low-density a-InGaZnO4 (ρ = 4.75 g/cm³), O atom (neighbours Ga at 1.79 Å (which has 4 O), In at 2.09 Å (5 O), In at 2.21 Å (4 O); 2.82 Å from the defect) at an O vacancy (charge 0; the missing O was bonded to 1 In, 1 Ga and 1 Zn; nearest metals In at 1.5 Å, Zn at 1.7 Å, Ga at 2.7 Å, Zn at 2.9 Å and Zn at 3.5 Å)
functional: LAK ΔSCF on r²SCAN geometries
remark: not checked against measurements; a learned potential made the glass; includes a lasting rearrangement of the glass
O 1s binding energy relative to the average for oxygen in the defect-free film: -0.75 eV